Calculations on hexagonal B<sub>6</sub>P<sub>5</sub>N (No. 189) with r2SCAN (remark: doubtful: it includes the strain energy of another functional's geometry) yield a mixing energy relative to BN and BP in the P63/mmc structure of 158.0 meV per atom.